Calculated properties

HSE06 hybrid DFT predicts that Rh on Ga's site in wurtzite GaN (P63mc) (charge -1, spin 3/2, about C3v symmetry, nucleus: Ga with 4 N at 1.95 to 1.97 Å, 5.16 Å from the atom with the most spin) has a ⁶⁹Ga nuclear quadrupole coupling eQV_zz/h of 7.06 MHz, a η_EFG of 0.00 and an integrated spin magnetization in the atom's Voronoi volume of 0.002 electrons.